- monoclinic ZrSi₂ (space group C2/c, No. 15), Na(Zr), 1 of 10 replaced: GGA-PBEsol density of states within about 0.4 eV of the Fermi level 0.217 states/eV per atom
- tetragonal Ba₂Au₃Zn₄Ge (space group P-4m2, No. 115), Auᵢ[0], 30-atom simulation cell: HSE density of states within about 0.4 eV of the Fermi level 0.352 states/eV per atom
- tetragonal PdCuZnAl (space group P4mm, No. 99): r2SCAN+SOC density of states within about 0.4 eV of the Fermi level 0.260 states/eV per atom
- hexagonal Sb₂Te, Ag(Sb) (site 3 of 3), dopant: Ag, 4.17%: r2SCAN+rVV10+SOC density of states within about 0.4 eV of the Fermi level 0.251 states/eV per atom
- tetragonal Mo₄GaSe₈ (space group I-4m2, No. 119), Te(Se) (3-fold site), 1 of 16 replaced: r2SCAN+D3(BJ)-ATM (remark: doubtful: the cells may differ in a second way, such as a distortion that only some of them made, so their differences needn't come from the stated change) density of states within about 0.4 eV of the Fermi level 0.275 states/eV per atom, spin polarisation near the Fermi level -22.43 %, net spin moment of the cell 1.99 μB, largest spin moment on one atom 0.224 μB
- Ru4Co5 (space group I4/mmm): r²SCAN density of states within about 0.4 eV of the Fermi level 0.966 states/eV per atom, spin polarisation near the Fermi level -19.20 %, largest spin moment on one atom 1.990 μB
- cubic La₃CdO₄ (space group Pm-3m, No. 221), P(O) (next to 6 La), dopant: P, 25%: r²SCAN density of states within about 0.4 eV of the Fermi level 0.355 states/eV per atom
- Mg14InBi (space group P-6m2): vdW-DF-cx density of states within about 0.4 eV of the Fermi level 0.422 states/eV per atom
- hexagonal Zr₃TiWSi₃ (space group P-6c2, No. 188), Hf(Zr), 1 of 12 replaced: LDA density of states within about 0.4 eV of the Fermi level 0.619 states/eV per atom
- cubic Co₃In₇ (space group Im-3m, No. 229), V(In)[0] (7-fold site), 40-atom simulation cell: GGA-PBEsol density of states within about 0.4 eV of the Fermi level 0.904 states/eV per atom, spin polarisation near the Fermi level -30.47 %, net spin moment of the cell 6.346 μB, largest spin moment on one atom 0.962 μB
- GeSb3Se6 (space group P1), Bi substituting for Sb (site 2 of 3), 1 in 9: LDA (remark: doubtful: the cells may differ in a second way, such as a distortion that only some of them made, so their differences needn't come from the stated change) density of states within about 0.4 eV of the Fermi level 0.480 states/eV per atom
- Cu2NiPd4 (space group C2/m): LDA density of states within about 0.4 eV of the Fermi level 1.309 states/eV per atom, spin polarisation near the Fermi level -22.00 %, largest spin moment on one atom 0.557 μB